Calculated properties

SrNiAs [I41md]; DFT-r2SCAN; volume-normalized absorption cross section of a small nanosphere in water (400–700 nm): 30 μm²/μm³; volume-normalized absorption cross section of a small nanosphere in water (700–1350 nm): 8.3 μm²/μm³
TaNb5Sb2 [P-4m2]; DFT-r2SCAN; DOS(EF): 0.32 per eV per atom
trigonal potassium germanium fluoride; DFT-r2SCAN; formation energy from the elements: -3.00 eV/atom; vs lab value: formation enthalpy -2603 kJ/mol (298 K)
Mg3FeRh4 [Pmmm]; DFT-r2SCAN; volume: 14.3 Å³ per atom
CsVMoF6 [Imma]; r2SCAN+U; theoretical band gap: 1.44 eV
Mo2RhPd [P4/mmm]; DFT-r2SCAN; ρλ figure of merit along the worst transport axis: 12.6 ×10⁻¹⁶ Ω m²
C9H7NOS2 [P21/c]; r2SCAN+rVV10; avg. Bader vol. (C): 9.8 Å3; avg. Bader vol. (H): 6.1 Å3; avg. Bader vol. (O): 16.7 Å3; avg. Bader vol. (N): 11.5 Å3; avg. Bader vol. (S): 29.1 Å3
YCuAsO [P4/nmm]; DFT-r2SCAN; first-neighbor distance r(Y–O): 2.23 Å; first-neighbor distance r(Cu–As): 2.42 Å
Pd5SnAs [P4/mmm]; DFT-r2SCAN; absorptive part ε2 of the interband dielectric function averaged from 800 to 2500 nm: 34
calcium lanthanum sulphide [I-42d]; DFT-r2SCAN; electron DOS effective mass: 0.78 m0; 300 K effective density of conduction-band states NC: 1.7e+19 cm^-3; CB1–CB2 separation: 0.03 eV; mh: 1.0 m0; hole density-of-states effective mass: 2.0 m0; effective DOS Nv (T = 300 K): 7e+19 cm^-3
ZrTi2Ru [Immm]; DFT-r2SCAN; DOS(EF): 1.00 per eV per atom
KBaNbSe4 [P21/m]; r2SCAN + SOC; valence-band spin-splitting energy: 0.00 meV; k-linear spin-splitting coefficient of the valence band: 0.00 eV Å; energy separation of the spin-split conduction bands: 0.00 meV; k-linear conduction-band spin-splitting coefficient: 0.00 eV Å